First-principles data

* Cu2O in Pn-3m: r²SCAN upper edge of the phonon spectrum (120-site supercell, LO-TO splitting neglected) 648 1/cm
* diamond-cubic Ge in Fd-3m, at the measured lattice: r²SCAN top of the phonon bands (216-site supercell) 297 cm-1
* zinc blende Si0.5Ge0.5, ordered phase of the alloy: r²SCAN top of the phonon bands (216-site supercell) 416 cm-1
* wurtzite AlN in P63mc: r²SCAN upper edge of the phonon spectrum (160-site supercell, LO-TO splitting neglected) 898 1/cm
* zircon-type ZrSiO4: r²SCAN upper edge of the phonon spectrum (180-site supercell, LO-TO splitting neglected) 1104 1/cm
* Si2N2O in Cmc21: r²SCAN upper edge of the phonon spectrum (160-site supercell, LO-TO splitting neglected) 1209 1/cm